{"compound": "gas-phase dissociative electron attachment e⁻ + SbH2(NEt2) → SbH2 + NEt2⁻", "method": "CCSD(T)//ωB97X-D3(BJ)", "remark": "not checked against measurements", "thermodynamic energy threshold E_thr at 0 K [eV]": 1.30}
{"compound": "gas-phase ion-pair formation e⁻ + La(OH)(OEt)2 → La(OH)(OEt)⁺ + OEt⁻ + e⁻", "method": "B2GP-PLYP-D3(BJ)//ωB97X-D3(BJ)", "remark": "not checked against measurements", "thermodynamic energy threshold E_thr at 0 K [eV]": 7.87}
{"compound": "the gas-phase dissociative ionization e⁻ + CoCp(SMe2) → CoCp⁺ + Me2S + 2 e⁻", "method": "PBE0-D3(BJ)//ωB97X-D3(BJ)", "remark": "not checked against measurements", "thermodynamic energy threshold E_thr at 0 K [eV]": 8.10}
{"compound": "gas-phase dissociative ionization e⁻ + As(NHMe)3 → As(NHMe)2⁺ + NHMe + 2 e⁻", "method": "ωB97M-V//ωB97X-D3(BJ)", "remark": "not checked against measurements", "thermodynamic energy threshold E_thr at 0 K [eV]": 8.62}
{"compound": "gas-phase dissociative electron attachment e⁻ + P(iPr)3 → P(iPr)2⁻ + iPr", "method": "B2GP-PLYP-D3(BJ)//ωB97X-D3(BJ)", "remark": "not checked against measurements", "thermodynamic energy threshold E_thr at 0 K [eV]": 1.85}
{"compound": "gas-phase dissociative ionization e⁻ + VEt4 → VEt3 + C2H5⁺ + 2 e⁻", "method": "PBE0-D3(BJ)//ωB97X-D3(BJ)", "remark": "not checked against measurements", "thermodynamic energy threshold E_thr at 0 K [eV]": 10.08}
{"compound": "the gas-phase ion-pair formation e⁻ + PMe2(NEt2) → PMe(NEt2)⁺ + CH3⁻ + e⁻", "method": "CCSD(T)//ωB97X-D3(BJ)", "remark": "not checked against measurements", "thermodynamic energy threshold E_thr at 0 K [eV]": 8.87}
{"compound": "gas-phase dissociative ionization e⁻ + Hf(OMe)4(py) → Hf(OMe)4 + pyridine⁺ + 2 e⁻", "system": "py: pyridine", "method": "r²SCAN-D4//ωB97X-D3(BJ)", "remark": "not checked against measurements", "thermodynamic energy threshold E_thr at 0 K [eV]": 9.49}
{"compound": "fragmentation of an isolated Sb(NCO)₃ molecule into Sb(NCO)₂⁻ and NCO upon electron attachment", "method": "PBE0-D3(BJ)//ωB97X-D3(BJ)", "remark": "not checked against measurements", "thermodynamic energy threshold E_thr at 0 K [eV]": 1.34}
{"compound": "gas-phase dissociative ionization e⁻ + TeMePh → TeMe⁺ + Ph + 2 e⁻", "method": "PBE0-D3(BJ)//ωB97X-D3(BJ)", "remark": "not checked against measurements", "thermodynamic energy threshold E_thr at 0 K [eV]": 10.97}
{"compound": "gas-phase ion-pair formation e⁻ + Mn(EtCp)(OH) → Mn(EtCp)⁺ + OH⁻ + e⁻", "method": "ωB97M-V//ωB97X-D3(BJ)", "remark": "not checked against measurements", "thermodynamic energy threshold E_thr at 0 K [eV]": 9.00}
{"compound": "WCl₄(SH)⁻ formation by electron attachment to gas-phase WCl₅(SH) with loss of a neutral chlorine atom", "method": "CCSD(T)//ωB97X-D3(BJ)", "remark": "not checked against measurements; some of this molecule's thresholds have a large triples correction", "thermodynamic energy threshold E_thr at 0 K [eV]": -1.47}
{"compound": "gas-phase ion-pair formation e⁻ + Mg(NEt2)(OH) → Mg(NEt2)⁺ (rearranged) + OH⁻ + e⁻", "method": "CCSD(T)//ωB97X-D3(BJ)", "remark": "not checked against measurements", "thermodynamic energy threshold E_thr at 0 K [eV]": 9.57}
{"compound": "gas-phase dissociative ionization e⁻ + LaCp2(SiH3) → LaCp2⁺ + SiH3 + 2 e⁻", "method": "ωB97M-V//ωB97X-D3(BJ)", "remark": "not checked against measurements", "thermodynamic energy threshold E_thr at 0 K [eV]": 7.22}
{"compound": "the gas-phase dissociative ionization e⁻ + W(O)Et4 → W(O)Et3⁺ + C2H5 + 2 e⁻", "method": "PBE0-D3(BJ)//ωB97X-D3(BJ)", "remark": "not checked against measurements", "thermodynamic energy threshold E_thr at 0 K [eV]": 7.85}
{"compound": "gas-phase ion-pair formation e⁻ + HfCl2(NMe2)2 → HfCl2(NMe2)⁻ + NMe2⁺ (rearranged) + e⁻", "method": "PBE0-D3(BJ)//ωB97X-D3(BJ)", "remark": "not checked against measurements", "thermodynamic energy threshold E_thr at 0 K [eV]": 9.18}
{"compound": "gas-phase dissociative ionization e⁻ + Cu(acac)(NMe3) → Cu(NMe3)⁺ + acac + 2 e⁻", "system": "acac: acetylacetonato", "method": "r²SCAN-D4//ωB97X-D3(BJ)", "remark": "not checked against measurements", "thermodynamic energy threshold E_thr at 0 K [eV]": 9.89}
{"compound": "the gas-phase dissociative ionization e⁻ + BH(iPr)2 → BH(iPr) + iPr⁺ + 2 e⁻", "method": "CCSD(T)//ωB97X-D3(BJ)", "remark": "not checked against measurements", "thermodynamic energy threshold E_thr at 0 K [eV]": 11.58}
{"compound": "gas-phase ion-pair formation e⁻ + FeCpH(CO) → FeH(CO)⁺ + Cp⁻ + e⁻", "method": "CCSD(T)//ωB97X-D3(BJ)", "remark": "not checked against measurements; some of this molecule's thresholds have a large triples correction", "thermodynamic energy threshold E_thr at 0 K [eV]": 9.51}
{"compound": "gas-phase dissociative ionization e⁻ + NiMe2(cod) → NiMe(cod)⁺ + CH3 + 2 e⁻", "system": "cod: 1,5-cyclooctadiene", "method": "PBE0-D3(BJ)//ωB97X-D3(BJ)", "remark": "not checked against measurements; a ground state's spin is unsure", "thermodynamic energy threshold E_thr at 0 K [eV]": 8.03}
{"compound": "gas-phase dissociative ionization e⁻ + AsH2(NMe2) → AsH2 + NMe2⁺ (rearranged) + 2 e⁻", "method": "CCSD(T)//ωB97X-D3(BJ)", "remark": "not checked against measurements", "thermodynamic energy threshold E_thr at 0 K [eV]": 8.04}
{"compound": "gas-phase ion-pair formation e⁻ + SbCl2(OtBu) → SbCl2⁻ + OtBu⁺ (rearranged) + e⁻", "method": "ωB97M-V//ωB97X-D3(BJ)", "remark": "not checked against measurements; a ground state's spin is unsure", "thermodynamic energy threshold E_thr at 0 K [eV]": 7.03}
{"compound": "the gas-phase dissociative ionization e⁻ + WCl5(py) → WCl5⁺ + pyridine + 2 e⁻", "system": "py: pyridine", "method": "r²SCAN-D4//ωB97X-D3(BJ)", "remark": "not checked against measurements", "thermodynamic energy threshold E_thr at 0 K [eV]": 9.61}
{"compound": "the gas-phase dissociative electron attachment e⁻ + Co(CO)(NO)(N2) → Co(NO)(N2)⁻ + CO", "method": "CCSD(T)//ωB97X-D3(BJ)", "remark": "not checked against measurements; some of this molecule's thresholds have a large triples correction", "thermodynamic energy threshold E_thr at 0 K [eV]": 0.34}